| crystal | space group | case | theory | remark | result |
|---|---|---|---|---|---|
| GaIrYLa | Amm2, orthorhombic | (010) surface, 8.3 Å slab | HISS | - | electronic DOS in a window of about ±0.2 eV centered on the Fermi energy 0.627 states/eV per atom |
| Hf2Ge | I4/mcm, tetragonal | - | r2SCAN | - | electronic DOS in a window of about ±0.4 eV centered on the Fermi energy 0.382 states/eV per atom |
| InGaZnO4 | R3m | Mn substituting for Zn, 1 in 4 | HLE16 | - | net spin magnetization integrated over the cell 5 μB; maximum local spin moment 4.628 μB |
| SrCaAg2 | P4/mmm | - | r2SCAN | - | calculated band gap Eg 0.00 eV |
| Cr3MoNbC2 | Cm, monoclinic | - | PBEsol | - | V/N 10.5 Å³/atom |
| Ga4InPAs4 | Imm2, orthorhombic | (010) surface, 8.1 Å slab | mTASK | - | conduction band minimum below the vacuum level 3.22 eV |
| RbKSr2I6 | R3 | - | PBE0-1/3 | - | calculated maximum bandgap in the neighbourhood of the Fermi energy 6.362 eV; calculated electronic gap between occupied and empty levels 6.362 eV |
| chalcopyrite AlCuS2 | I-42d, tetragonal | substitutional vanadium impurity at the copper site, 1 of 10 replaced | LDA | - | calculated electronic gap between occupied and empty levels 0.000 eV |
| pyrite-type ZnO2 | - | In(Zn) center, 1 of 16 replaced | r2SCAN+D4 | - | energy of substitution -0.10 eV |
| Pd2MnO6 | P-31m, trigonal | - | SCAN | - | maximum local spin moment 2.739 μB |
| Cu2C3S3 | P-1, triclinic | Ge(C) center (site 3 of 3), 1 of 12 replaced | r2SCAN+rVV10 | doubtful: the average over energy may be far from the value at the Fermi level itself, and can even change the other way | electronic DOS in a window of about ±0.4 eV centered on the Fermi energy 0.217 states/eV per atom |
| Nb2W5 | R-3m | (0001) surface, 12.9 Å film | r2SCAN+SOC | - | γ_surf 3.67 J/m^2 |
| Nb3Br8 | - | W(Nb) center in a sheet, 1 of 9 replaced | SOGGA | - | work function 4.37 eV |
| TiZrHf2Se8 | C2/m, monoclinic | two-dimensional crystal, 2 ML | HSE06+D3 | - | IP 5.93 eV |
| La2RhIn8 | P4/mmm | Ag substituting for In (site 2 of 3), 12.5% Ag | PBEsol | - | cell length a 4.643 Å; c 12.23 Å; average bond length at the dopant site (12 nearest neighbors) 3.258 Å; ΔV/V (per-atom volumes) -1.777 % |
| Rb5KBr6 | Cm, monoclinic | - | r2SCAN+D4 | - | V/N 40.1 Å³/atom |